Calculated properties

HSE06 on r²SCAN geometries predicts that an O atom (bonded to 3 Ga; 3.33 Å from the defect) at an O vacancy holding one H (charge +1; as H on metal; the missing O was bonded to 1 Ga and 3 Zn; nearest metals Zn at 1.8 Å, Zn at 1.9 Å, Zn at 2.8 Å, Ga at 3.0 Å and Zn at 3.2 Å) in a-Ga-Zn-O (cation ratio Ga:Zn = 1:2) (remark: such values missed their lab check; a learned potential made the glass; includes a lasting rearrangement of the glass) has a quadrupole coupling C_Q of ¹⁷O of 6.25 MHz.
r²SCAN on HSE06 geometries gives the magnesium-gallium pair (MgAl–GaAl) in alpha-aluminium oxide in R3̄c (charge 0, spin 1/2, about C1 symmetry, nucleus: Ga with 5 O at 1.84 to 2.08 Å, part of the defect, 2.33 Å from the atom with the most spin) (remark: the isotropic part lacks core polarization; in a test radical the isotropic part was over 25% off the all-electron value) an isotropic ⁶⁹Ga hyperfine coupling a of -59.6 MHz and an axial ⁶⁹Ga hyperfine coupling b (A∥ = a + 2b) of 1.61 MHz.
DD-r²SCAN gives Ba on Hf's site next to N on O's site in monoclinic HfO2 in P21/c (in its lowest form at each charge) (remark: not checked against measurements) a transition level above valence band (+2/-1) of 2.41 eV, a pressure coefficient of the transition level's height above the valence band (+2/-1) of 10 meV/GPa and a pressure coefficient of the transition level's depth below the conduction band (+2/-1) of -2 meV/GPa.
HSE06 hybrid DFT gives the zirconium-zirconium pair (ZrSi–ZrSi) in alpha-quartz silicon dioxide in P3₂21 (charge -1, spin 1/2, about C1 symmetry, nucleus: Zr with 4 O at 1.97 to 1.99 Å, part of the defect and with the most spin) (remark: a lower, rearranged state exists) a net spin on the atom (in its Voronoi cell) of 0.423 electrons, a net s spin on the atom (in its PAW sphere) of 0.052 electrons, a net p spin on the atom (in its PAW sphere) of 0.005 electrons, a net d spin on the atom (in its PAW sphere) of 0.221 electrons and a net f spin on the atom (in its PAW sphere) of 0.002 electrons.
HISS predicts that oxygen vacancy with incorporated sulfur near the interface between amorphous SiO₂ and the amorphous InGaZnO₄ beneath it (5.6 Å deep in a-SiO₂, measured from interface 1) (remark: one site in one model; a lower state of another sort isn't counted; includes a wider rearrangement of the stack; not checked against measurements) has a binding energy (positive if bound) relative to a free S atom (charge +2 before and after) of 1.06 eV and a binding energy (positive if bound) relative to a free S atom (Fermi level at the VBM of amorphous InGaZnO4) of 1.06 eV.
TASK on r²SCAN+rVV10 geometries gives ferroelectric orthorhombic (Pca2_1) Hf₀.₅Zr₀.₅O₂(111) sandwiched between short-circuited Pt(111) electrodes (6 cation planes thick, ordered alloy, fcc Pt strained to fit the film, abrupt single-domain model, polarization counted from cubic fluorite, with Al in place of all the outermost cations and 1/2 O removed for each outermost cation at its top interface) (remark: not checked against measurements; an electrode reconstructed; such voltages were far off in lab checks, mostly with the wrong sign) a built-in voltage (top electron barrier minus bottom, at zero displacement field) of 0.30 V.
rev-vdW-DF2 predicts that HCO* → CH* + O* on D0₂₃-ZrAl₃(110), Al-terminated (remark: this method missed its lab check) has an activation barrier from the adsorbed reactant of 0.28 eV.
PBEsol ΔSCF on HSE06 geometries predicts that an added O atom (bonded to 3 Hf at 2.03 to 2.28 Å; 5.7 Å into the amorphous HfO2 from the interface) at interstitial O (charge -2; 5.8 Å into the amorphous HfO2 from the interface) in a stack of a-HfO₂/a-InGaZnO₄ stack (remark: atoms' shifts narrowly missed their lab check; one small model of the interface; includes a wider rearrangement of the stack; atoms move off their sites) has a core-level O 1s binding-energy shift (relative to the mean line inside the amorphous HfO2 without the defect) of -0.45 eV, an initial-state part of the O 1s shift (relative to the mean line inside the amorphous HfO2 without the defect) of -0.40 eV and a final-state (screening) part of the O 1s shift (relative to the mean line inside the amorphous HfO2 without the defect) of -0.05 eV.
r²SCAN ΔSCF on r²SCAN+rVV10 geometries gives an O atom (bonded to 2 Si and Ti of the surface) of reacted SO2 (split into 2 × O (on Si and Ti) and S (on Si and Ti)) on bare C54-TiSi2(001) (coverage 0.64 per nm²) (remark: not checked against measurements; the thin slab distorts; the surface is metastable, as it has a lower form; other products may be lower) a core-level O 1s binding-energy shift (relative to O bonded to S in gaseous SO2, after adding the adsorbate-free surface's work function) of -4.77 eV, an initial-state part of the O 1s shift (relative to O bonded to S in gaseous SO2, after adding the adsorbate-free surface's work function) of -0.88 eV and a final-state (screening) part of the O 1s shift (relative to O bonded to S in gaseous SO2, after adding the adsorbate-free surface's work function) of -3.89 eV.
r²SCAN+rVV10 on rescaled rev-vdW-DF2 geometries gives inward migration of atomic nitrogen at the (101̄0) surface of ruthenium (θ_N = 10.1 nm⁻² (7 atoms/cell), least-bound atom, IS: lowest subsurface minimum at depth ≤ 2.15 Å, FS: lowest minimum at depth 2.15–4.3 Å, rest of the adlayer still adsorbed) (remark: not checked against measurements; metastable, as a structure with another adatom moved lies lower; the saddle leads to a state with another adatom moved; not the effective barrier, as the route passes a lower minimum that would trap the atom) an energy of the saddle point relative to the starting site (without zero-point energy) of 2.18 eV.
r²SCAN with HSE06 band edges gives Ti on Al's site in InAl3P4 in P-43m (an ordered alloy, in the growth that favours it most, with chemical potentials relative to the elements of -2.63 eV for Ti and -1.47 eV for Al) (remark: the defect may not keep this charge in a larger cell; not checked against measurements) a formation energy with Fermi level at valence band top (charge -2) of 7.00 eV.
DD-PBE0 on HSE06 geometries gives a lanthanum-on-hafnium substitution (LaHf) in zircon-type hafnium orthosilicate (charge 0, spin 1/2, about C1 symmetry, nucleus: O with 1 Si at 1.59 Å, 1 Hf at 2.11 Å and 1 La at 2.45 Å, 2.41 Å from the atom with the most spin) (remark: the defect's images may have set the spin's place) an isotropic ¹⁷O hyperfine coupling a of -5.35 MHz, an axial ¹⁷O hyperfine coupling b (A∥ = a + 2b) of -15.5 MHz, a quadrupole coupling eQVzz/h of ¹⁷O of 3.56 MHz and a net spin on the atom (in its Voronoi cell) of 0.085 electrons.
HSE06 (relaxed in HSE06) predicts that F on O's site in amorphous InGaZnO4 of low density (5.53 g/cm³) (at an O site originally bonded to In at 2.13 Å, In at 2.16 Å, In at 2.22 Å, In at 2.34 Å) (remark: a learned potential made the glass; not checked against measurements; one site in one model) has a Fermi level, counted upwards from the conduction band minimum, at which the ion takes two electrons and parts into a neutral O vacancy and a distant ion (charge +1) of 0.16 eV.
ωB97X-D3(BJ) gives gaseous Hf(OMe)4(py)⁺ (doublet, cation of: tetramethoxo(pyridine)hafnium) a shortest Hf-O distance (center to ligand) of 1.915 Å, a longest Hf-O distance (center to ligand) of 2.292 Å, a Hf-N distance of 2.293 Å, a smallest N-Hf-O angle of 92 degrees, a largest N-Hf-O angle of 175 degrees and a smallest O-Hf-O angle of 83 degrees.
LAK on r²SCAN geometries predicts that a Zn atom (bonded to 4 O; 3.95 Å from the defect) at an O vacancy (charge +2; the missing O was bonded to 2 Ga and 1 Zn; nearest metals Ga at 2.1 Å, Zn at 2.1 Å, Ga at 2.5 Å, Zn at 2.8 Å and Ga at 3.1 Å) in a-Ga-Zn-O (cation ratio Ga:Zn = 2:1) (remark: such values missed their lab check; a learned potential made the glass; includes a lasting rearrangement of the glass) has a quadrupole coupling C_Q of ⁶⁷Zn of -19.4 MHz.
rev-vdW-DF2 gives the reaction SiClF3* → SiF3* + Cl* on Si-terminated HfSi(210) (axes b < c < a) a Si-Cl distance in the transition state (breaking bond) of 2.08 Å, a magnitude of the transition state's imaginary frequency (rigid slab) of 74 cm-1, a net Bader charge on the adsorbate in the transition state of -0.30 e and a zero-point correction to the forward barrier of -0.02 eV.
r²SCAN on HSE06 geometries gives the lanthanum-fluorine pair (LaHf–FO) in ordered Hf₀.₅Zr₀.₅O₂ in Pc (polar orthorhombic phase, Hf and Zr in alternate (001) planes, charge +1, spin 1/2, on the O site with 1 Hf and 2 Zr at a mean 2.11 Å, about C1 symmetry, nucleus: O with 1 O at 2.07 Å, 1 Hf at 2.10 Å, 1 Zr at 2.11 Å and 1 La at 2.32 Å, with the most spin) (remark: a lower, rearranged state exists; in a test radical the isotropic part was over 25% off the all-electron value) an isotropic ¹⁷O hyperfine coupling a of -83.1 MHz and an axial ¹⁷O hyperfine coupling b (A∥ = a + 2b) of -80.0 MHz.
r²SCAN on HSE06 geometries gives Ca on Zr's site next to a vacancy of O in monoclinic ZrO2 in P21/c (charge +1, spin 1/2, on the O site with 3 Zr at a mean 2.09 Å, about C1 symmetry, nucleus: Zr with 7 O at 2.03 to 2.27 Å, 2.15 Å from the atom with the most spin) (remark: this charge is never the stable one; the isotropic part lacks core polarization; in a test radical the isotropic part was over 25% off the all-electron value) an axial ⁹¹Zr hyperfine coupling b (A∥ = a + 2b) of 0.29 MHz.
r2SCAN meta-GGA predicts that a near-interface Ga vacancy, HfO₂ on (0001) GaN (0.9 Å into GaN from interface 1, Ga-face GaN (0001) / HfO₂, mixed 3 N, 1 O coordination) (remark: one site in one model; the same calculation in HSE06 missed its lab check) has an effective correlation energy U (charge -2) of 0.43 eV.
r2SCAN meta-GGA gives a Ga atom (neighbours O at 1.83, 1.86 and 2.02 Å; H at 1.95 Å; nearest metal Ga at 2.59 Å; 1.85 Å from the defect) with the most spin in its sphere at an O vacancy holding one H (charge 0; as H on metal; the missing O was bonded to 3 Ga; nearest metals Ga at 1.8 Å, Ga at 1.9 Å, Ga at 2.5 Å, Ga at 3.0 Å and Zn at 3.0 Å) in amorphous Ga-Zn oxide (Ga:Zn = 5:1) (remark: a learned potential made the glass; this form is never the stable one in HSE06) a net s spin on the atom (in its PAW sphere) of 0.077 electrons, a net p spin on the atom (in its PAW sphere) of 0.098 electrons and a net d spin on the atom (in its PAW sphere) of 0.013 electrons.
r²SCAN+rVV10//rev-vdW-DF2 predicts that H loss from adsorbed C₂H₂ to give CHC* and H* on Al/Ir-terminated IrAl(110) with 15.6 atoms/nm² of predeposited Al (in-plane cell area 1.02 nm²) (remark: not checked against measurements) has a reaction energy (each species adsorbed separately) of 0.88 eV.
optB88-vdW//rev-vdW-DF2 gives the reaction Ni(tmeda)Cl2* → Ni(tmeda)Cl* + Cl* on Al/Ni-terminated NiAl(110) precovered with 5.5 C2H5 per nm² (1.64 nm² cell, tmeda: tetramethylethylenediamine) (remark: the same calculation in rev-vdW-DF2 missed its lab check on clean surfaces' barriers; the layer has a lower arrangement that the search missed; the saddle has no imaginary mode on a rigid slab; the layer rearranges into a higher form than its reference, and a lower one may exist; the search may have missed a lower arrangement of the layer) an activation barrier from the adsorbed reactant of 0.44 eV.
LAK ΔSCF on r²SCAN geometries gives a metal with a share of the trapped electrons at an O vacancy (charge 0) in amorphous In-Zn oxide (In:Zn = 1:1) (remark: not checked against measurements; a learned potential made the glass; some sites may ionize in a larger cell; some sites aren't minima in HSE06; some sites include a lasting rearrangement of the glass) a core-level In 3d binding-energy shift (relative to its element's mean in the defect-free film, mean over the 6 sites where it's bonded to 5 O) of -0.28 eV.
HSE06 hybrid DFT predicts that a copper-on-titanium substitution (CuTi) in rutile titania in P4₂/mnm (spin magnetic moments of 2 and 1 μB in charge states -1 and -2, respectively) (remark: depends on the cell's size) has a transition level above valence band (-1/-2) of 0.89 eV and a transition level below conduction band (-1/-2) of 2.53 eV.